First-principles data

Within DFT (PBEsol), ordered CeMnSi0.25Ge0.75 (I4mm) (external pressure of 15 GPa) (remark: without LO-TO splitting) is found to have a maximum zone-center phonon frequency (no LO-TO splitting) of 409 1/cm. NaMgBN2 (I-4m2) was studied in SevenNet-0 (machine-learned potential) (remark: without LO-TO splitting), where its maximum zone-center phonon frequency (no LO-TO splitting) equals 1684 1/cm. AgPbInS3 (Cm) was studied in DFT (PBEsol) (remark: without LO-TO splitting), where its maximum zone-center phonon frequency (no LO-TO splitting) equals 303 1/cm. CaZrIr2 (P4/mmm) (-4.5% biaxial strain in the (001) plane) was studied in HSE06 hybrid DFT (remark: without LO-TO splitting), where its maximum zone-center phonon frequency (no LO-TO splitting) equals 259 1/cm. Mg2Pd3Sb (P-3m1) (+1.2% equibiaxial strain in (0001)) was studied in DFT (PBEsol) (remark: without LO-TO splitting), where its maximum zone-center phonon frequency (no LO-TO splitting) equals 266 1/cm. Within PET-OMat-S (machine-learned potential), AgCuHgSiTe4 (I-4) (remark: without LO-TO splitting) is found to have a maximum zone-center phonon frequency (no LO-TO splitting) of 325 1/cm. NbPt3 (Pm-3m) (on the lattice of NbCo3) was studied in N12 (remark: without LO-TO splitting), where its maximum zone-center phonon frequency (no LO-TO splitting) equals 335 1/cm. Sn2Si3Se6 (C2) was studied in r2SCAN meta-GGA (remark: without LO-TO splitting), where its maximum zone-center phonon frequency (no LO-TO splitting) equals 304 1/cm. ordered AgSn0.5Ge0.5Br3 (R3) (-4.5% uniaxial deformation along [0001]) was studied in r2SCAN meta-GGA (remark: without LO-TO splitting), where its maximum zone-center phonon frequency (no LO-TO splitting) equals 199 1/cm. Within HSE12, Ca2CdNSb (P4/mmm) (remark: without LO-TO splitting) is found to have a maximum zone-center phonon frequency (no LO-TO splitting) of 473 1/cm. Within SevenNet-0 (machine-learned potential), Sc2Ti3Ir (R-3m) (remark: doubtful: it relaxed to a cell whose proportions differ from the given one's by over 8%; without LO-TO splitting) is found to have a maximum zone-center phonon frequency (no LO-TO splitting) of 212 1/cm. Within r2SCAN meta-GGA, NaK2I3 (P-3m1) (remark: without LO-TO splitting) is found to have a maximum zone-center phonon frequency (no LO-TO splitting) of 149 1/cm. Ba2AuAl7 (P-4m2) was studied in DFT (PBEsol) (remark: without LO-TO splitting), where its maximum zone-center phonon frequency (no LO-TO splitting) equals 336 1/cm. Within r2SCAN+D3(BJ), Sn4TiS4Se6 (P3m1) (external pressure of 2 GPa) (remark: without LO-TO splitting) is found to have a maximum zone-center phonon frequency (no LO-TO splitting) of 347 1/cm. Within DFT-LDA, RbMg4P2As (P4/mmm) (+3.6% uniaxial strain along [100], other dimensions held) (remark: without LO-TO splitting) is found to have a maximum zone-center phonon frequency (no LO-TO splitting) of 357 1/cm. CaAuZn2Sn (I4mm) (in the unit cell of CaAuZn2Ge) was studied in HSE06 hybrid DFT (remark: without LO-TO splitting), where its maximum zone-center phonon frequency (no LO-TO splitting) equals 212 1/cm.